HISS run on regular Si-N bond adjacent to the Si3N4/Si(001) interface, 1.8 Å into the amorphous Si3N4 from interface 1, total charge 0, reaction: among the atoms of Si-N + H2O, a step that breaks Si-N and O-H and forms Si-O and N-H (remark: one path at one site in one model; not checked against measurements) finished: reaction energy (final less initial state) = -0.32 eV
RPBE run on vacant O site near the interface of SiO2 on 4H-SiC (0001) and (000-1), 3.5 Å into the amorphous SiO2 from interface 1, the Si face, (0001), of 4H-SiC against SiO2, total charge 0, reaction: Si-Si + NH3 → Si-NH2 + H-Si (remark: one path at one site in one model; the bonds that change differ from those named; not checked against measurements) finished: reaction energy (final less initial state) = 0.09 eV
DFT-r2SCAN run on O vacancy in the vicinity of the a-SiO2/a-HfO2 interface (model no. 2), 1.2 Å into the amorphous SiO2 from interface 1, total charge 0, reaction: Si-Si + HF → Si-F + H-Si (remark: one path at one site in one model; an end point may not be fully relaxed; may include a change elsewhere in the stack; the reactants have a lower arrangement; the products have a lower arrangement; not checked against measurements) finished: reaction energy (final less initial state) = -0.42 eV
RPBE run on a regular In-O bond near the interface of Al2O3 on cation-terminated In0.5Ga0.5As(001), 0.5 Å into the amorphous Al2O3 from interface 1, the upper cation-terminated (001) face of In0.5Ga0.5As against Al2O3, total charge 0, reaction: among the atoms of In-O + HF, a step that breaks In-O and F-H and forms O-H (remark: one path at one site in one model; not checked against measurements) finished: reaction energy (final less initial state) = -1.10 eV
DFT-r2SCAN run on near-interfacial nitrogen vacancy in the Al2O3/Al0.25Ga0.75N(0001) system, 6.1 Å into the Al0.25Ga0.75N from interface 2, the N face, (000-1), of Al0.25Ga0.75N against Al2O3, total charge +1, reaction: the N vacancy + H2 → 2 H on its cations (remark: one path at one site in one model; the H2 is bound to the site; the start was held apart, and is no minimum; not checked against measurements) finished: reaction energy (final less initial state) = -1.85 eV
HISS run on regular O atom near the interface of SiO2 on Si0.75Ge0.25(001) strained to Si, 0.5 Å into the amorphous SiO2 from interface 2, total charge +1, reaction: H in a bond of the channel → H on the interface's O (remark: one path at one site in one model; an end point may not be fully relaxed; the reactants have a lower arrangement; not checked against measurements) finished: reaction energy (final less initial state) = 0.16 eV